DFT results

[HSE] (001) cobalt monosilicide surface (space group P2_1/c), film thickness 9.0 Å: workfunction = 4.49 eV; vs lab value: CoSi (P213): work function 4.87 eV (polycrystal)
[GGA-PBEsol] Ag8Zn2Ga, (001) film, about 12 Å thick (on the ordered crystal's own axes), with Mg for the outermost Ag: workfunction = 3.57 eV
[HSE] Y2GeSb (space group Cmcm), (001) surface, 6.1 Å film: workfunction = 3.36 eV
[r²SCAN] (010) ZrTi4Ir surface (space group C2/m), film thickness 9.0 Å: workfunction = 4.16 eV